LaRbI4 (C2/c, #15) by r2SCAN+rVV10 => net magnetic moment μ 0.00 μB/atom
Ge2As2Se5 (P-3m1, #164) by r2SCAN+rVV10 => net magnetic moment μ 0.00 μB/atom
Bi2K4O5 (P-1, #2) by r2SCAN meta-GGA => net magnetic moment μ 0.00 μB/atom
YB6 (Pm-3m, #221) by r2SCAN+rVV10 => net magnetic moment μ 0.00 μB/atom
InPd5As (P4/mmm, #123) by DFT (PBEsol) => net magnetic moment μ 0.00 μB/atom
Ga5Sc3O12 (P-1, #2) by r2SCAN meta-GGA => net magnetic moment μ 0.00 μB/atom
In11Ac3 (Immm, #71) by r2SCAN+rVV10 => net magnetic moment μ 0.00 μB/atom
Sn2MnO6 (Pbcn, #60) by HSE06 hybrid DFT (remark: the magnetic order is undecided) => net magnetic moment μ 0.00 μB/atom
AlZn5La2 (Amm2, #38) by DFT (PBEsol) => net magnetic moment μ 0.00 μB/atom
MnPb2TeO6 (C2/m, #12) by r2SCAN+U => net magnetic moment μ 0.00 μB/atom
Ti3Pb2O8 (C2/m, #12) by r2SCAN+rVV10 => net magnetic moment μ 0.00 μB/atom
La5PSe4 (R-3m, #166) by r2SCAN+rVV10 => net magnetic moment μ 0.00 μB/atom